Computed values

Compound, Space group, System, Functional, Remark, Result
CaC2-type strontium dicarbide, -, under uniaxial strain of +1% in the [110] direction, DFT (PBEsol), -, energy difference ΔE with respect to the unstrained lattice 0.439 meV/atom; stress along the uniaxial loading direction (positive for tension) 0.921 GPa
HfScCo4Si4, Cmmm, -, DFT (PBEsol), -, DOS near EF (about ±0.4 eV) 0.558 states/eV per atom; GH 105.5 GPa; Hill Young's modulus EH 267.0 GPa; highest Gamma-point phonon wavenumber of the calculated cell 516.3 cm⁻¹; ΔE_mix vs. I4/mmm ScCo₂Si₂ and I4/mmm HfCo₂Si₂ 0.400 meV/atom; isotropic Poisson ratio (VRH) 0.265
Al2SbP, R-3m, -, DFT (r2SCAN), -, cell volume per atom 19.6 Å3/atom
bcc tantalum metal, -, -, WC, -, DOS near EF (about ±0.4 eV) 1.271 states/eV per atom
SeTeZn₂, P4̄m2, "-3.6% (001) biaxial strain, out-of-plane dimension fixed", DFT (PBEsol), -, mean nearest-neighbour distance 2.442 angstrom; minimum distance from Se to its nearest neighbors 2.408 angstrom; longest Se–X distance (X = first-shell neighbor) 2.408 angstrom
HfTaN₂ (hafnium tantalum nitride), P6̄m2, -, DFT (PBEsol), without LO-TO splitting, ω_max(Γ) 659 cm⁻¹
LuB₂ (lutetium diboride), P6/mmm, same cell size and shape as MgB₂, DFT (PBEsol), -, ab-plane ρ × λ 8.015 10⁻¹⁶ Ω m²; ρ0 × λ (∥ c) 10.65 10⁻¹⁶ Ω m²
C₂GeSi, P6̄m2, -, PBE+D3(BJ), -, compression modulus 88 GPa